DFT results

PBE predicts that Al2LiNaS4(11-20) (P3m1, #156) (d_slab = 9.6 Å) has a nearest-neighbor distance averaged over all atoms of 2.299 Å, a z_max − z_min of the slab's atomic positions of 9.444 Å and a smallest interatomic separation of 2.109 Å.
PBE gives TaTiC2 (P4/mmm) a cell parameter a of 3.123 Å and a cell length c of 4.409 Å.